- benzene adsorbed on fluorinated monoclinic HfO2(-111), with 18.3 F per nm², coverage 0.76 per nm², intact: r2SCAN+rVV10 (remark: the surface is metastable, as it has a lower form) Bader net charge on the adsorbed molecule or its fragments 0.05 e, vacuum level shift ΔE_vac due to adsorption -0.16 eV
- the reaction SiIOCH(CH3)2* → CH3CH(CH3)O* + SiI* on Si-terminated C54-TiSi2(111): harmonic transition-state theory on RPBE//rev-vdW-DF2 log10 k_f(200 °C) in s⁻¹ 0.9, log10 k_f(300 °C) in s⁻¹ 2.8, log10 k_f(400 °C) in s⁻¹ 4.1, common logarithm of the rate constant of the back reaction in s⁻¹ per site, at 300 °C and unit coverages 6.4
- gaseous GaMe2(NCO)⁻, doublet, anion of: (isocyanato)dimethylgallium: ωB97X-D3(BJ) Ga Hirshfeld charge 0.17 e, Hirshfeld fragment charge per coordinated methyl group -0.31 e, Hirshfeld charge on the isocyanato ligand -0.56 e, integrated spin density on the Ga atom (Hirshfeld partitioning) 0.72, spin population (Hirshfeld) of each Me ligand 0.11, Hirshfeld spin population on the isocyanato ligand 0.07
- free-standing wz-ZnO(11-20) (bulk space group P6_3mc, thickness of 3 cation layers), bare: PBEsol on r2SCAN+rVV10 geometries (remark: not checked against measurements) surface formation energy (mean of both faces) 1.09 J m⁻², energy relative to bulk wurtzite (P63mc) 659.8 meV per cation, magnitude of the vacuum-level offset between the two faces 0.00 eV
- OH-covered a-SiO2 with 4.1 OH nm⁻², reaction O-H* + SiMe3(OEt) → O-SiMe3* + EtOH (first ligand exchange), 1.45 nm² cell: rev-vdW-DF2//r2SCAN+rVV10 (remark: not checked against measurements; one patch of a glass that a learned potential made) E_ads of the unreacted molecule (negative = bound) -1.01 eV, reaction energy with both reactants and products at infinite separation -0.43 eV, E_rxn with the gaseous product still adsorbed, relative to the separated reactants -1.08 eV, desorption energy of the gaseous product 0.66 eV
- LaF3(0001), ligand transfer F* + Si(CH3)4 → CH3* + SiF(CH3)3, which hands CH3 to a top La atom (originally bonded to 9 F), 1.33 nm² cell: rev-vdW-DF2//r2SCAN+rVV10 (remark: not checked against measurements) adsorption energy E_ads prior to reaction, with negative values for exothermic adsorption -0.37 eV
- one Cs atom on free-standing monolayer 1H-WSe2 with two Se vacancies, one in each face and as close as they can be: HSE06+rVV10 on r2SCAN+rVV10 geometries (remark: not checked against measurements) barrier to cross the sheet from its landing position 5.39 eV
- ZrF5(H2O)⁻ (aq), octahedral, singlet: ωB97M-V/SMD//B3LYP-D4 with no outer waters IAO charge on Zr 1.89 e, mean partial charge per fluorine ligand in the intrinsic atomic orbital basis -0.61 e, OH2 ligand group charge from intrinsic atomic orbital analysis 0.17 e, partial charge on the most positive H atom from intrinsic atomic orbital analysis 0.441 e
- CH3NH2 on δ-Ni2Si(100), Ni-terminated, in the b < a < c axis setting: rev-vdW-DF2 adsorption zero-point energy difference, adsorbed minus free state 0.09 eV, net adsorbate charge (Bader partitioning of the electron density) 0.14 e, adsorbate-induced work function change, one adsorbate per 1.05 nm² -1.05 eV, harmonic ν_max of the adsorbate 3417 cm⁻¹
- diamond cubic Si (Fd-3m), Pb on Si's site: DD-RSH-CAM shortest Pb–Si separation, defect charge 0 2.55 Å, lead displacement from the lattice site in the 0 charge state 0.04 Å
- ZnTe (#216), O interstitial defect, with the pure elements as reservoirs: rev-vdW-DF2 with HSE06 band edges (remark: a lower state may be missing; not checked against measurements) defect formation enthalpy with the Fermi energy at midgap -0.44 eV, lowest-formation-energy charge state at midgap 0.00 e
- rocksalt-structured ZnO with substitutional Ca at a cation fraction of 33.3%, stress-free, one quasi-random Zn32Ca16O48 cell: GGA-PBEsol (remark: not checked against measurements) a 4.447 Å
- (001) surface of brookite (Pbca) TiO2, long axis a, with water at a chemical potential of -1.5 eV from a free molecule's energy at 0 K, lowest termination found: r2SCAN+rVV10 (remark: this method missed its lab check) surface energy 1.39 J/m²
- gaseous Mo(SiH3)F5, name: pentafluoro(silyl)molybdenum: ωB97M-V//ωB97X-D3(BJ) Mo 4d contribution to the orbital occupied by the extra electron at the optimized anion geometry 70 %, F 2p contribution to the orbital occupied by the extra electron at the optimized anion geometry 24 %, excess-electron orbital weight outside the occupied free-atom shells (relaxed anion) 5 %, rms radius of the anion orbital holding the extra electron after geometry relaxation 1.3 Å
- intermediate in the aqueous oxidation of the Si-C bond of Si(OH)3-CH3 (a cluster model of a low-k organosilicate) by H2O2 with F⁻, 3 further explicit waters, etchant at 1 mol/L, its parts already together, multistep oxidation; at this point: adduct: ωB97M-V/SMD//B3LYP-D4 Si-C WBO (bond to leaving group) 0.77, IAO partial charge of the central Si 1.76 e, IAO charge on the leaving C -0.93 e
- Y-substituted wurtzite AlN (8.33% cation-site substitution), (0001) film at +3% biaxial strain, one quasi-random Al44Y4N48 cell: r2SCAN+rVV10 (remark: not checked against measurements) open-circuit longitudinal sound velocity along the c axis 9.62 km/s